| Compound | Space group | expt. | Functional | Calculated bandgap [eV] |
|---|---|---|---|---|
| CaTiO<sub>3</sub> | P4mm | CaTiO3 (Pnma): band gap 3.62 eV | PBE0 | 4.49 |